{"compound": "non-crystalline Co50W50", "system": "melt-quenched, spin-polarised run started ferromagnetic", "method": "r²SCAN on PBEsol geometries", "remark": "this functional tends to overestimate metals' moments; a learned potential made the glass", "electronic density of states at the Fermi energy [states/(eV atom)]": 0.85}
{"compound": "aluminum", "space_group": "Fm-3m", "system": "randomly distributed F_Al substitutional defects, concentration of 12.0 per 100 host sites", "method": "DFT (PBEsol)", "remark": "the lattice partly rebuilt itself on relaxing", "N(EF) [states/(eV atom)]": 0.36}
{"compound": "ruthenium", "space_group": "P63/mmc", "system": "randomly distributed Re_Ru substitutional defects, concentration of 25.0 per 100 host sites", "method": "DFT (PBEsol)", "N(EF) [states/(eV atom)]": 0.78}
{"compound": "scandium trialuminide", "space_group": "Pm-3m", "system": "substrate-free layer, 1.3 nm thick, parallel to the (110) plane, 9 atomic layers thick, Al-terminated top and bottom, top side covered with 4.2 ordered H adatoms per nm²", "method": "PBEsol on rescaled r²SCAN geometries", "DOS at EF per conductor atom [states/(eV atom)]": 0.422}
{"compound": "palladium monosilicide", "space_group": "Pnma", "system": "substrate-free layer, 0.56 nm thick, parallel to the (100) plane, 8-atomic-layer slab, Si-terminated on both sides, unrelaxed spacing of 0.97 Å to the subsurface Pd layer", "method": "PBEsol on rescaled r²SCAN geometries", "N(EF) [states/(eV atom)]": 0.500}
{"compound": "ruthenium aluminide", "space_group": "Pm-3m", "system": "randomly distributed Ru_Al substitutional defects, 6% Al-site defects, equivalent to 2.8 in every 100 lattice sites, spins initialized ferromagnetically", "method": "DFT (PBEsol)", "N(EF) [states/(eV atom)]": 0.79}
{"compound": "tantalum phosphide", "space_group": "I41md", "system": "substrate-free layer, 3.04 nm thick, parallel to the (112) plane, 28 atomic layers thick, inequivalent surfaces, Ta termination on top", "method": "RPBE on rescaled r²SCAN geometries", "remark": "functionals differ widely on its moments", "N(EF) [states/(eV atom)]": 0.250}
{"compound": "tantalum nitride", "space_group": "Fm-3m", "system": "substrate-free layer, 0.66 nm thick, parallel to the (100) plane, thickness of 3 atomic planes", "method": "DFT (r2SCAN)", "N(EF) [states/(eV atom)]": 0.881}
{"compound": "Ir", "space_group": "Fm-3m", "system": "randomly placed Hf atoms on Ir sites, 2.9 per 100 lattice sites", "method": "DFT (PBEsol)", "N(EF) [states/(eV atom)]": 0.88}